| crystal | symmetry | case | measured | functional | computed E$_{gap}$ [eV] |
|---|---|---|---|---|---|
| ScAg | - | film, in (110) orientation,, thickness: approx. 7 Å | - | PBEsol | 0.00 |
| (11$\bar{2}$0) ordered In$_{0.5}$Ga$_{0.25}$Al$_{0.25}$N surface | P3m1 | film thickness 6.7 Å | - | HSE06@PBE | 1.89 |
| ordered Ba$_{0.5}$Sr$_{0.5}$F$_{2}$ | P4/nmm | - | - | PBE | 6.72 |
| rock-salt NbC | Fm$\bar{3}$m | - | band gap 0 eV (NaCl type, a metal, no gap) | rVV10 | 0.00 |
| AlIn2GaP4 | P-42m | - | Al0.25Ga0.25In0.5P (alloy, F-43m): band gap 2.25 eV (disordered alloy, at direct-indirect crossover composition) | MS2 | 1.66 |
| zinc-blende ZnTe | - | - | band gap 2.25 eV (sphalerite, at Γ) | HSE06 | 2.02 |
| GaBP$_{2}$ | P3m1 | - | - | PBE | 0.37 |
| Be$_{3}$CdO$_{4}$ | Amm2 | - | - | PBE+D3 | 2.33 |